{"formula": "MgSc2V2Cd", "sg": "Cmmm", "xc": "PET-OMat-S (machine-learned potential)", "incompressibility [GPa]": 56}
{"formula": "O3 Sc2", "sg": "R3̄c", "xc": "r²SCAN", "incompressibility [GPa]": 190, "measured": "O3 Sc2 (Ia-3): bulk modulus = 154 GPa"}
{"formula": "Ga1 In2 O6 Sc1", "sg": "R3", "xc": "GGA-PBE", "incompressibility [GPa]": 162}
{"formula": "Ge3 Ni1 Pt2 Ti3", "sg": "I4̄m2", "xc": "MACE-MPA-0 (machine-learned potential)", "incompressibility [GPa]": 151}
{"formula": "Mo2 Ta2 W1", "sg": "C2/m", "xc": "EAM (force field)", "incompressibility [GPa]": 245}
{"formula": "ordered Mg₀.₂₅Zn₀.₇₅Ge₀.₅Si₀.₅N₂", "sg": "P1", "xc": "PET-MAD-S 1.6+D3(BJ) (machine-learned potential)", "incompressibility [GPa]": 188}
{"formula": "Mg3 N1 P1", "sg": "Pnma", "xc": "PET-OMAD-S (machine-learned potential)", "incompressibility [GPa]": 92}
{"formula": "ordered In₀.₄Al₀.₆P", "sg": "Imm2", "xc": "PET-OMat-S (machine-learned potential)", "incompressibility [GPa]": 73}
{"formula": "BiSb3Se2Te4", "sg": "Pm", "xc": "PET-OMAD-S+D3(BJ) (machine-learned potential)", "incompressibility [GPa]": 47}
{"formula": "In1 La2 O6 Sc1", "sg": "P2₁/c", "xc": "MACE-MPA-0+D3(BJ) (machine-learned potential)", "incompressibility [GPa]": 157}
{"formula": "Ga1 N6 Sc5", "sg": "C2/m", "xc": "GGA-PBE", "incompressibility [GPa]": 197}
{"formula": "ordered Si₀.₅Ge₀.₁Sn₀.₄", "sg": "Cm", "xc": "MACE-MPA-0 (machine-learned potential)", "incompressibility [GPa]": 62}